First-principles data

stannite Cu₂CdSiTe₄ | OFR2 | computed maximum bandgap in the neighbourhood of the Fermi energy 0.503 eV | computed E_LUMO − E_HOMO 0.503 eV
ScIn3GaN5 (R3m) | r2SCAN+rVV10 | hole eff. mass (directional harmonic avg.) 0.570 m_e